Computed values

TiN(111), with a full layer of F in the places of the next N, surface Ti atom (bonded to 3 N and 3 F; 1.3 Å below the surface's top heavy atom; one of 12 alike); r2SCAN on r2SCAN+rVV10 geometries (remark: an idealized termination); Bader charge of Ti (ground state): 1.77 e; Bader charge of Ti (with the core hole, counting its charge): 1.40 e
clean C54-TiSi2(001) slab, surface Ti atom (bonded to H and 8 Si, and to Si of the adsorbate; 0.1 Å above the adsorbate-free surface's top heavy atom) beside intact adsorbed SiH2Cl2, coverage = 0.64/nm2; r2SCAN on r2SCAN+rVV10 geometries (remark: the thin slab distorts; the surface is metastable, as it has a lower form; at best metastable, as a reacted form is lower); Bader charge of Ti (ground state): 1.30 e; Bader charge of Ti (with the core hole, counting its charge): 0.90 e
pristine (101) facet of anatase TiO2, surface Ti atom (bonded to 5 O, and to N of the adsorbate; 0.5 Å below the adsorbate-free surface's top heavy atom) beside the adsorbed product of the step Hf(NMe2)4 → Hf(NMe2)3* + NMe2*, coverage = 0.86/nm2; r2SCAN on r2SCAN+rVV10 geometries (remark: the product may have lower forms); Bader charge of Ti (ground state): 2.26 e